DFT results

crystal; space group; case; method; remark; result; observed
HfSi5N8; No. 82; -; RPBE; -; computed minimum direct energy gap 3.602 eV; -
wurtzite BeTe; P63mc; -; GFN1-xTB (tight binding); -; "G_Hill 59.07 GPa; E_VRH 144.9 GPa; stiffness matrix element C11 172.7 GPa; stiffness matrix element C12 53.39 GPa; stiffness matrix element C13 35.19 GPa; stiffness matrix element C33 201.5 GPa"; -
ordered Ge0.5Si0.5O2; No. 9; +2% biaxial strain in the (100) plane; PBEsol; doubtful; hole eff. mass (directional harmonic avg.) 5.609 m0; -
HfSiC2; P63mc; -; PBE0; -; computed energy gap 2.52 eV; -
ordered NaTa0.5Nb0.5O3; No. 83; +3% biaxial strain in the (001) plane, other dimensions held; PBE; -; "average nearest-neighbor distance 2.153 Å; minimum distance from Na to its nearest neighbors 2.732 Å; maximum first-shell bond length around sodium 2.944 Å"; -
ordered Zn0.5Cd0.5Se0.5Te0.5; No. 25; +1% uniaxial strain along [010]; PBE+D4; -; atomic volume 28.8 Å³/atom; -
V2NbCN2; No. 6; -; LDA; -; density of states within about 0.2 eV of the Fermi energy 0.250 states/eV per atom; -
ordered SrHf0.5Ti0.5O3; No. 12; -; PBE; -; "D_calc 6.327 g/cm³; average nearest-neighbor distance 2.109 Å; length of lattice vector a 9.843 Å; b lattice parameter 5.694 Å; c-axis lattice parameter 5.716 Å; lattice parameter β (conventional cell) 125.4 °"; -
In2PSb; R3m; at 1 GPa; PBE; -; atomic volume 30.9 Å³/atom; -
Ga4N3Cl3; -; sheet, +2% uniaxial strain along a shortest lattice vector, other dimensions held; LDA; doubtful; E_vac − E_VBM 6.84 eV; -
TaNbN; No. 129; +1% biaxial strain in the (110) plane; PBEsol; -; "length of lattice vector a 3.127 Å; c-axis lattice parameter 7.990 Å; D_calc 12.24 g/cm³; average nearest-neighbor distance 2.215 Å; minimum distance from Nb to its nearest neighbors 2.223 Å; maximum first-shell bond length around niobium 2.223 Å"; -
ordered Sr0.5Ca0.5FeO2; No. 139; -; SevenNet-0 (machine-learned potential); -; atomic volume 13.7 Å³/atom; -
InGa3Te4; P3m1; -; HSE06@PBE; -; computed energy gap 0.68 eV; -
TaTiSi2; P21/m; -; PBEsol; doubtful: it includes the strain energy of another functional's geometry; formation enthalpy -0.68 eV/atom; -
SiC; P3m1; +1% uniaxial strain along [0001]; GFN1-xTB (tight binding); -; computed energy gap 2.21 eV; unstrained SiC (6H, P63mc): band gap = 3.03 eV
Sr3ZrTi2O9; No. 164; -1.5% biaxial strain in the (11-20) plane; PET-OMAD-S (machine-learned potential); -; atomic volume 12.3 Å³/atom; -
CrSBr; -; 2D sheet; LDA; -; E_vac − E_VBM 5.64 eV; -
PdPtGaAl; No. 99; -; LAK; -; "density of states within about 0.2 eV of the Fermi energy 0.335 states/eV per atom; average vF 9.282 10⁵ m/s"; -
Sn2SbVO6; No. 25; -; PBEsol; -; "D_calc 5.942 g/cm³; average nearest-neighbor distance 1.977 Å; length of lattice vector a 3.942 Å; b lattice parameter 7.741 Å; c-axis lattice parameter 4.636 Å; average of the 6 shortest interatomic distances from the Sn site 2.543 Å"; -
MnCoPd2; Pmmm; -; PBE; -; "D_calc 9.724 g/cm³; average nearest-neighbor distance 2.673 Å; length of lattice vector a 2.756 Å; b lattice parameter 3.688 Å; c-axis lattice parameter 5.490 Å; average of the 12 shortest interatomic distances from the Pd site 2.704 Å"; -
Sn2Si7C; P1; +2.4% biaxial strain in the (001) plane, other dimensions held; r2SCAN; -; computed energy gap 0.00 eV; -
CaMgAsBr; No. 25; -; PBE+SOC; -; formation enthalpy -1.11 eV/atom; -
ordered SnS0.5Se1.5; No. 156; -2.25% biaxial strain in the (0001) plane; PBE+D3(BJ); -; computed energy gap 0.43 eV; -
CoNi3Si8; Cmmm; -0.5% biaxial strain in the (001) plane; GFN1-xTB (tight binding); -; "ΔE vs. the undeformed cell 0.371 meV atom⁻¹; ⟨σ∥⟩ (tension positive) -0.643 GPa"; -